Computed values

When orthorhombic Ru4Gd2Ge5 in Cmcm, no. 63 is calculated with PBE+U, the volume is 19.4 Å³ per atom.